Simulation summary

Al(CH3)3Br* → Al(CH3)3* + Br* on D0₂₃-ZrAl3(110), Al-terminated / r2SCAN+rVV10//rev-vdW-DF2 (remark: this method puts whole depositions too far uphill) / ΔE_rxn (species adsorbed separately) -0.92 eV
interstitial H in amorphous In-W oxide (In:W = 14:1), mean over sites / DD-PBE0 + transition-state theory with r2SCAN prefactors (remark: a learned potential made the glass; not checked against measurements) / common logarithm of the proton jump frequency in s⁻¹ from one O to another over the lowest barrier, charge state +1, at 100 °C 5.8 / common logarithm of the proton jump frequency in s⁻¹ from one O to another over the lowest barrier, charge state +1, at 250 °C 7.8 / common logarithm of the proton jump frequency in s⁻¹ from one O to another over the lowest barrier, charge state +1, at 400 °C 8.9
the reaction MoCp2Cl2* + O* → Mo(cyclo[CCHCHCHCH])CpCl2* + OH* on Mo(110) precovered with 9.1 O per nm², 1.75 nm² cell / optB88-vdW//rev-vdW-DF2 (remark: the same calculation in rev-vdW-DF2 missed its lab check on clean surfaces' barriers; the barrier may be far too high, as the path may not begin at the reactant's lowest pose) / activation energy relative to the separately adsorbed reactants 1.83 eV
reaction Cu(dmap)2(g) + 2 Al(CH3)3(g) → Cu(s) + 2 Al(dmap)(CH3)2(g) + 2 CH3(g), dmap: 1-dimethylamino-2-propoxide / ωB97M(2) with measured sublimation enthalpies (remark: the same calculation in ωB97M-V missed its lab check) / heat of reaction at 298 K (ΔH) -1.30 eV
monolayer MoS2 with one in 16 top-layer S atoms missing, etch step SF4(g) → F (on 3 Mo) + SF3 (near the surface, with no covalent bond to it) (SF4 breaking its S-F bond), lateral cell size: 1.40 nm² / r2SCAN+rVV10 (remark: the path was followed in a higher electronic state; charges from the smooth valence density) / overall Bader (AIM) charge on the atoms of gas-phase origin with the products adsorbed on the surface -0.97 e
4H-SiC(0001) with a single hydrogen atom chemisorbed on each first-layer Si atom, etch step (*C)3Si• + PF5(g) → (*C)3SiF + PF4(g) (the dangling bond taking F from PF5), lateral cell size: 0.98 nm² / transition-state theory on HSE06-D3(BJ)//r2SCAN+rVV10 with a ωB97M-V cluster correction (remark: r2SCAN+rVV10 missed its lab check on barriers; on the hexagonally stacked one of this polytype's two terraces; semilocal DFT tends to lower or remove radicals' barriers) / log10 of the rate of passage through the TS in s⁻¹ per free site from the gas-phase reactant at 1 Torr and 25 °C -10.2 / log10 of the rate of passage through the TS in s⁻¹ per free site from the gas-phase reactant at 1 Torr and 250 °C -4.7 / log10 of the rate of passage through the TS in s⁻¹ per free site from the gas-phase reactant at 1 Torr and 600 °C -1.5 / decadic logarithm of the barrier-crossing rate constant in s⁻¹ from the adsorbed state at 25 °C -2.7 / decadic logarithm of the barrier-crossing rate constant in s⁻¹ from the adsorbed state at 250 °C 3.9
clean rutile SnO2(110), surface Sn atom (bonded to 5 O, and to F of the adsorbate; 1.4 Å below the adsorbate-free surface's top heavy atom) beside reacted MoF6 (split into F5Mo (on O and Sn) and F (on Sn)), at a coverage of 0.78/nm² / r2SCAN on r2SCAN+rVV10 geometries (remark: other products may be lower) / Sn Bader charge (ground state) 2.60 e / Bader charge of Sn with the core hole (hole charge included) 2.92 e
α-cristobalite SiO2(101) with 4.9 ≡Si-OH per nm² (one OH per surface Si bearing it), etch step (*NH)2(*O)SiF + HF(g) + NH3(g) → (*NH)(*O)SiF2···*NH2 + NH3(g) (HF adding across the Si-N back bond, with NH3 as the proton's relay; NH in place of two of the site's O neighbours), in-plane supercell area: 1.63 nm2 / ωB97M-V//r2SCAN+rVV10 (remark: not checked against measurements) / energy change of reaction, separated reactants to products after desorption -0.50 eV / ΔE from separated reactants to adsorbed products, prior to desorption -0.94 eV / ΔE_des of the gaseous product 0.44 eV
amorphous In-Ga mixed oxide with a molar In-to-Ga ratio of 2:1, Ga atom (bonded to 6 O; 3.66 Å from the defect) at an O vacancy holding two H (charge 0; as two H on metals; the missing O was bonded to 2 In and 2 Ga; nearest metals Ga at 2.0 Å, Ga at 2.0 Å, In at 2.6 Å, In at 2.6 Å and Ga at 3.5 Å) / LAK on r2SCAN geometries (remark: such values missed their lab check; a learned potential made the glass; the sign means little, as η is near 1) / C_Q (e²qQ/h) of ⁷¹Ga 12.7 MHz
cadmium(II) telluride (CdTe) (#216), tensile loading in the [211] direction, uniaxial stress state / DFT-PBEsol / true stress σ at a tensile strain of 1% 0.40 GPa / true stress σ at a tensile strain of 2.5% 1.00 GPa / true stress σ at a tensile strain of 5% 2.06 GPa / true stress σ at a tensile strain of 7.5% 3.09 GPa / true stress σ at a tensile strain of 10% 4.08 GPa / true stress σ at a tensile strain of 12.5% 4.99 GPa
gas-phase dissociation Zn(dmp)2 → Zn(dmp) + dmp, dmp: 3-dimethylaminopropyl / B2GP-PLYP-D3(BJ)//ωB97X-D3(BJ) (remark: not checked against measurements) / bond cleavage energy at 0 K 3.32 eV
O-covered Au(111) at a coverage of 1.1 O atoms/nm², starting from the clean surface, reaction O(g) → O(surface), in-plane supercell area: 0.87 nm2 / r2SCAN+rVV10 (remark: this method missed its lab check) / ΔE_r averaged over coverage from 0 to this value -3.04 eV